Bi2Cu2O2TeSe in P4mm, holes by r²SCAN with spin–orbit coupling (remark: The undoped crystal's own electrons and holes change the coefficient by 10 μV/K or more up to 10²⁰ per cm³ at 300 K, up to 10²⁰ at 600 K and up to 10²¹ at 900 K, and the second set's often at heavier doping and lower temperature too. Those values, of which some even have their sign reversed, hang on the gap, and on giving electrons and holes the same relaxation time. r2SCAN usually makes a gap too narrow. HSE06 gives these bands a gap of 0.25 eV) => S (600 K, doping 1e+18 cm⁻³) 13 μV/K, S (600 K, doping 1e+19 cm⁻³) 23 μV/K, S (600 K, doping 1e+20 cm⁻³) 113 μV/K, S (600 K, doping 1e+21 cm⁻³) 115 μV/K
Ba2WS5 in I4mm, electrons by HSE06 with spin–orbit coupling => S (600 K, doping 1e+18 cm⁻³) -594 μV/K, S (600 K, doping 1e+19 cm⁻³) -397 μV/K, S (600 K, doping 1e+20 cm⁻³) -208 μV/K, S (600 K, doping 1e+21 cm⁻³) -72 μV/K
CaC2 in I4/mmm, #139, electrons in the conduction band by r²SCAN with spin–orbit coupling => S (600 K, doping 1e+18 cm⁻³) -564 μV/K, S (600 K, doping 1e+19 cm⁻³) -366 μV/K, S (600 K, doping 1e+20 cm⁻³) -180 μV/K, S (600 K, doping 1e+21 cm⁻³) -52 μV/K
PbBi6O4(PO4)4 in P-1, holes by HSE06 with spin–orbit coupling => S (600 K, doping 1e+18 cm⁻³) 736 μV/K, S (600 K, doping 1e+19 cm⁻³) 538 μV/K, S (600 K, doping 1e+20 cm⁻³) 341 μV/K, S (600 K, doping 1e+21 cm⁻³) 152 μV/K
YScO2Se in P21/m, electrons by HSE06 with spin–orbit coupling => S (600 K, doping 1e+18 cm⁻³) -602 μV/K, S (600 K, doping 1e+19 cm⁻³) -405 μV/K, S (600 K, doping 1e+20 cm⁻³) -215 μV/K, S (600 K, doping 1e+21 cm⁻³) -74 μV/K
Ba2Cu2TeSF2 in P4mm, #99, electrons in the conduction band by HSE06 with spin–orbit coupling => S (600 K, doping 1e+18 cm⁻³) -498 μV/K, S (600 K, doping 1e+19 cm⁻³) -303 μV/K, S (600 K, doping 1e+20 cm⁻³) -136 μV/K, S (600 K, doping 1e+21 cm⁻³) -73 μV/K
C18H24CdN10O6 in P-1, holes by r²SCAN with spin–orbit coupling (remark: The holes are so heavy that they may hop rather than move in bands, which the calculation assumes) => S (600 K, doping 1e+18 cm⁻³) 722 μV/K, S (600 K, doping 1e+19 cm⁻³) 524 μV/K, S (600 K, doping 1e+20 cm⁻³) 325 μV/K, S (600 K, doping 1e+21 cm⁻³) 127 μV/K
wurtzite SiC, electrons in the conduction band by HSE06 with spin–orbit coupling => S (600 K, doping 1e+18 cm⁻³) -508 μV/K, S (600 K, doping 1e+19 cm⁻³) -312 μV/K, S (600 K, doping 1e+20 cm⁻³) -134 μV/K
Ca3Si2O7 in P2_1/c, #14, electrons in the conduction band by HSE06 with spin–orbit coupling => S (600 K, doping 1e+18 cm⁻³) -499 μV/K, S (600 K, doping 1e+19 cm⁻³) -303 μV/K, S (600 K, doping 1e+20 cm⁻³) -128 μV/K
Mg2HgZnSe4 in I-42m, #121, valence-band holes by HSE06 with spin–orbit coupling => S (600 K, doping 1e+18 cm⁻³) 643 μV/K, S (600 K, doping 1e+19 cm⁻³) 445 μV/K, S (600 K, doping 1e+20 cm⁻³) 255 μV/K, S (600 K, doping 1e+21 cm⁻³) 107 μV/K
Ru2NbAl in Fm-3m, #225, electrons in the conduction band by r²SCAN with spin–orbit coupling (remark: The undoped crystal's own electrons and holes change the coefficient by 10 μV/K or more up to 10²⁰ per cm³ at 300 K, up to 10²⁰ at 600 K and up to 10²⁰ at 900 K, and the second set's often at heavier doping and lower temperature too. Those values, of which some even have their sign reversed, hang on the overlap, and on giving electrons and holes the same relaxation time. HSE06 gives these bands a gap of 0.19 eV) => S (600 K, doping 1e+18 cm⁻³) 7 μV/K, S (600 K, doping 1e+19 cm⁻³) 4 μV/K, S (600 K, doping 1e+20 cm⁻³) -24 μV/K, S (600 K, doping 1e+21 cm⁻³) -45 μV/K
MoP2O8 in P2_12_12, #18, electrons in the conduction band by HSE06 with spin–orbit coupling (remark: The electrons are so heavy that they may hop rather than move in bands, which the calculation assumes) => S (600 K, doping 1e+18 cm⁻³) -794 μV/K, S (600 K, doping 1e+19 cm⁻³) -596 μV/K, S (600 K, doping 1e+20 cm⁻³) -397 μV/K, S (600 K, doping 1e+21 cm⁻³) -197 μV/K